Simulation summary

| compound | space group | functional | electron band mass [m_0] |
|---|---|---|---|
| monoclinic Ca2Sc3GaTe8 | Pm, No. 6 | LDA | 0.66 |